Within DFT (PBEsol), the band of the antisymmetric deformation of CH3 bonded to Si (mixed with the umbrella of CH3 bonded to N; the higher in wavenumber of 2 such; 3 modes per cell) at the reacting site after the step SiMe3* → SiMe2* + Me* (earlier: SiMe3(NMe2) dissociates at its bond to NMe2) on bare Ru(0001) (1.0 nm² cell) (remark: not checked against measurements; the product may have lower forms) is found to have an infrared intensity (per cell, field normal to the surface) of 0.7 km/mol.
Within r²SCAN ΔSCF on r²SCAN+rVV10 geometries, a C atom (bonded to 3 H and Si; one of 3 alike) of intact adsorbed SiMe3(NMe2) on clean InP(110) surface (surface concentration Γ = 0.68 nm⁻²) (remark: its lab check passed, but had no case like this) is found to have a core-level C 1s binding energy (from the vacuum level of the adsorbate-free surface, calibrated to one measured line) of 289.49 eV.
Fe on C's site in C (Fd-3m) (charge +1, spin 1/2, about D2d symmetry, nucleus: C with 4 C at 1.53 to 1.54 Å, 3.91 Å from the atom with the most spin, mean of 8 alike) was studied in HSE06 hybrid DFT, where its isotropic ¹³C hyperfine coupling a equals -2.38 MHz, its axial ¹³C hyperfine coupling b (A∥ = a + 2b) equals -0.34 MHz, its net spin on the atom (in its Voronoi cell) equals -0.004 electrons and its net p spin on the atom (in its PAW sphere) equals -0.003 electrons.
Within RPBE, Ta/Rh(100) (single adatom) (remark: the same calculation in r2SCAN+rVV10 missed its lab check on barriers; the adatom is metastable, as it's lower once it enters or rearranges the surface) is found to have a hopping diffusion barrier in the easiest direction of 1.278 eV and a barrier for exchange with a surface atom of 1.009 eV.
The band of the C-C stretch of CH bonded to two C and Hf (mixed with the bend of CH bonded to two C and Hf; the higher in wavenumber of 2 such; 4 modes per cell) at the reacting site after the step O-H* + HfCp2Cl2 → O-Hf(C5H5)2Cl* + HCl on α-cristobalite SiO2(101) with 4.9 single silanols per nm² (1.6 nm² cell) was studied in r²SCAN+rVV10 (remark: the product may have lower forms), where its mean length of the stretching bonds equals 1.415 Å and its Cartesian force constant between the bond's two atoms (along the bond) equals 29.2 eV/Å².
Within HSE06 at r²SCAN's lattice, the complex formed by nitrogen at the oxygen position and nitrogen at the oxygen position in rock salt magnesium oxide (C2v-symmetric defect, net charge +4) is found to have a bond length N-N (at the defect) of 1.111 Å.
Within HSE06 hybrid DFT, Au on Si's site with added H near the interface of HfO2/SiO2 on Si0.75Ge0.25(001) strained to Si (3.0 Å into the Si0.75Ge0.25 from interface 1, the upper (001) face of Si0.75Ge0.25 against SiO2) (remark: one site in one model; not checked against measurements) is found to have a transition level above valence band of Si0.75Ge0.25 (0/-1) of 0.53 eV.
Within HSE06 hybrid DFT, calcium at the aluminum position in sapphire (aluminum oxide) (charge +2, spin 3/2, about C3 symmetry, nucleus: Al with 6 O at 1.80 to 2.04 Å, 2.0 Å from the atom with the most spin, mean of 3 alike) (remark: the ground state is unsure; the isotropic part lacks core polarization) is found to have an isotropic ²⁷Al hyperfine coupling a of -5.16 MHz and an axial ²⁷Al hyperfine coupling b (A∥ = a + 2b) of -0.22 MHz.
An O atom (bonded to 1 In and 3 Zn at 1.91 to 2.08 Å) in amorphous In-Zn oxide (In:Zn = 1:2) (defect-free, quenched sample 3) was studied in HSE06 on r²SCAN geometries (remark: such values missed their lab check; a learned potential made the glass), where its quadrupole coupling C_Q of ¹⁷O equals 2.94 MHz.
Mn substituting for Si at the coincidence interface of tetragonal MoSi2(110) with Ti-terminated TiN(111) (interfacial solute density of one atom per 0.71 nm², 4:9 surface cells in coincidence at 0.1°, TiN side strained by 0.9% and 0.6%) was studied in DFT (PBEsol) (remark: not checked against measurements; an idealized interface, with no sites tried inside the TiN), where its segregation energy from a substitutional site in bulk MoSi2 (negative if bound) (most stable site) equals -0.68 eV.
Within r²SCAN on r²SCAN+rVV10 geometries, a C atom (in C6H18N3Sn; bonded to 3 H and N; one of 6 alike) of the adsorbed product of the step Sn(NMe2)4 → Sn(NMe2)3* + NMe2* on ZnO(10-10) (wurtzite, clean surface) (surface concentration Γ = 0.75 nm⁻²) (remark: the product may have lower forms) is found to have a Bader charge of C (ground state) of 0.42 e, a Bader charge of C (with the core hole, counting its charge) of -0.74 e, an adsorbate's gain of Bader electrons with the core hole (which overstates the charge transfer) of 0.21 and a range of the initial-state C 1s shifts over the like atoms (highest less lowest) of 0.48 eV.
Within PW6B95-D3(BJ)//ωB97X-D3(BJ), the gas-phase ligand exchange Ru(CH2CHCH2)2(cod) + SiH3N(CH3)2 → Ru(CH2CHCH2)(N(CH3)2)(cod) + SiH3CH2CHCH2 (cod: 1,5-cyclooctadiene) (remark: not checked against measurements; part of the path wasn't followed, so the barrier may be higher) is found to have a transition-state enthalpy at 298 K (relative to the separated reactants, singlet path) of 172.7 kJ/mol.
Within LAK with a full core hole on r²SCAN geometries, a hydroxyl's O at interstitial H (charge +1) in indium zinc oxide (amorphous, 1 In per 1 Zn) (remark: such values missed their lab check; a learned potential made the glass; some sites aren't minima in HSE06; some sites include a lasting rearrangement of the glass) is found to have an onset of the O K-edge absorption (where the cross-section reaches 0.25 Mb, with 1 eV broadening, calibrated to ZnO's measured peak, mean over the 6 sites where it's bonded to 1 In and 2 Zn) of 533.50 eV, an onset of the O K-edge absorption (where the cross-section reaches 0.25 Mb, with 1 eV broadening, calibrated to ZnO's measured peak, mean over the 4 sites where it's bonded to 3 Zn) of 533.48 eV, a centroid of the O K-edge absorption (over 528 to 548 eV, with 1 eV broadening, calibrated to ZnO's measured peak, mean over 28 sites) of 539.34 eV, a centroid of the O K-edge absorption (over 528 to 548 eV, with 1 eV broadening, calibrated to ZnO's measured peak, lowest of 28 sites) of 538.74 eV, a centroid of the O K-edge absorption (over 528 to 548 eV, with 1 eV broadening, calibrated to ZnO's measured peak, highest of 28 sites) of 539.71 eV and a scatter (1σ) of the centroid of the O K-edge absorption (over 28 sites) of 0.24 eV.
The complex formed by hafnium at the aluminum position and zinc at the aluminum position in w-aluminum nitride (minimum-energy configuration at every charge state) was studied in r2SCAN meta-GGA (remark: not checked against measurements), where its relaxation volume (charge -1, Fermi level at the valence band top) equals 13.0 Å³, its relaxation volume (charge -1, Fermi level at the conduction band bottom) equals 6.2 Å³, its slope of the formation energy with tensile biaxial strain in the (001) plane (charge -1, Fermi level at the valence band top) equals -388 meV/%, its slope of the formation energy with tensile strain under uniaxial stress along [100] (charge -1, Fermi level at the valence band top, minimum over orientations) equals -139 meV/% and its slope of the formation energy with tensile strain under uniaxial stress along [100] (charge -1, Fermi level at the valence band top, maximum over orientations) equals -136 meV/%.
gaseous SnH3(OSiMe3) (name: trihydrido(trimethylsiloxo)tin) was studied in binary-encounter-Bethe (BEB) theory on Hartree-Fock orbitals with an ωB97M-V threshold (remark: this method missed its lab check), where its peak total electron-impact ionization cross section equals 17.8 Å².
The complex formed by boron at the gallium position and calcium at the gallium position in wurtzite gallium nitride (P6_3mc, hexagonal) (charge 0, spin 1/2, about Cs symmetry, nucleus: Ga with 4 N at 1.93 to 1.96 Å, 1.96 Å from the atom with the most spin) was studied in HSE06 hybrid DFT (remark: the isotropic part lacks core polarization), where its principal ⁶⁹Ga hyperfine value (smallest in size) equals -88.2 MHz, its principal ⁶⁹Ga hyperfine value (middle in size) equals -95.2 MHz and its principal ⁶⁹Ga hyperfine value (largest in size) equals -99.3 MHz.
a polar Pca2_1 ZrO2(001) slab between the (110) faces of two tungsten electrodes shorted together (8 cation planes thick, bcc W strained to fit the film, abrupt single-domain model, polarization counted from cubic fluorite, with 1/2 O removed and 1/2 N added for each outermost cation at its top interface, polarized toward the top interface, at the interface that the polarization points toward) was studied in r²SCAN+rVV10 (remark: not checked against measurements), where its areal density of contacts from the film's O to the electrode's W equals 3.8 per nm², its shortest length of contacts from the film's O to the electrode's W equals 2.02 Å, its mean length of contacts from the film's O to the electrode's W equals 2.07 Å, its areal density of contacts from the film's N to the electrode's W equals 11.3 per nm², its shortest length of contacts from the film's N to the electrode's W equals 2.03 Å and its mean length of contacts from the film's N to the electrode's W equals 2.16 Å.
Within r²SCAN+rVV10, orthorhombic Pbcn HfO2 (in-plane cell vectors of the polar phase's (101) plane scaled by +3% biaxial strain, own orientation of lowest energy) (remark: not checked against measurements) is found to have a shortest edge of the pseudocubic cell of 4.921 Å, a middle edge of the pseudocubic cell of 5.169 Å and a longest edge of the pseudocubic cell of 5.683 Å.
Chromium at the tin position in rutile tin dioxide (P4_2/mnm, tetragonal) (charge +1, spin 1/2, about D2h symmetry, nucleus: Sn with 6 O at 2.06 to 2.09 Å, 5.87 Å from the atom with the most spin, mean of 4 alike) was studied in DD-PBE0 on HSE06 geometries (remark: the ground state is unsure; the isotropic part lacks core polarization), where its isotropic ¹¹⁹Sn hyperfine coupling a equals -13.5 MHz and its axial ¹¹⁹Sn hyperfine coupling b (A∥ = a + 2b) equals -0.34 MHz.
A Hf atom (bonded to 5 O at 1.90 to 2.19 Å; 2.1 Å from the defect's centre; 1.7 Å into the monoclinic HfO2 from the interface) at an O vacancy (charge 0; 3.5 Å into the monoclinic HfO2 from the interface) in a stack of m-HfO2(001) on a-SiO2 was studied in HSE06 hybrid DFT (remark: one small model of the interface), where its intrinsic-atomic-orbital (IAO) charge of Hf (ground state) equals 1.21 e.
Si2Cl6 on CoSi2(111), Si termination, precovered with 3.4 (Cp) per nm² (surface cell area 1.49 nm²) was studied in rev-vdW-DF2 (remark: the search may have missed a lower arrangement of the layer), where its longest Cl-Si bond length within the adsorbate equals 2.05 Å and its Si-Si bond length within the adsorbate equals 2.34 Å.
Within rev-vdW-DF2, the reaction Ru(acac)2(CO)2* → Ru(CH3C(O)CC(CH3)O)(acac)(CO)2* + H* on Al-terminated RuAl(100) precovered with 14.9 Al per nm² (1.61 nm² cell, acac: acetylacetonate) (remark: this method missed its lab check on clean surfaces' barriers; the layer is metastable) is found to have an energy of the transition state relative to the gas-phase reactant of 0.07 eV.
polar orthorhombic (Pca21) HfO2 with La on 6.25% of the cation sites and compensating vacancies on 1.56% of the O sites ((111)-oriented film at -2% epitaxial strain, biaxial, one Hf30La2O63 special quasirandom structure, uniform switching through the t-phase) was studied in DFT (PBEsol) (remark: the same calculation in r2SCAN+rVV10 missed its lab check; real films switch at far lower fields), where its intrinsic coercive field from the path's steepest slope (forward) equals 8.0 MV/cm and its intrinsic coercive field from the path's steepest slope (backward) equals 6.6 MV/cm.
Within DD-PBE0 on r²SCAN geometries, an extra Y atom in amorphous SiOₓ with x = 1.5 (+1 charge state, Fermi level at the middle of the gap, averaged over supercells using the most stable site in each) (remark: not checked against measurements; the glass is a bond-switching model; the glass settled further in some cells) is found to have a solution energy (against a free Y atom) of -3.90 eV.